Task: estimate the LAK on r²SCAN geometries result for an In atom (bonded to 4 O and 1 H; to 5 O without the defect; 1.82 Å from the defect) at an O vacancy holding two H (charge +2; as one H on metal and a hydroxyl; the missing O was bonded to 3 In and 1 Zn; nearest metals In at 1.8 Å, Zn at 2.0 Å, In at 2.4 Å, In at 2.6 Å and Ga at 3.5 Å) in amorphous InGaZnO4 (remark: such values missed their lab check, which had only other elements; a learned potential made the glass; includes a lasting rearrangement of the glass).
Answer: quadrupole coupling C_Q of ¹¹⁵In -80 MHz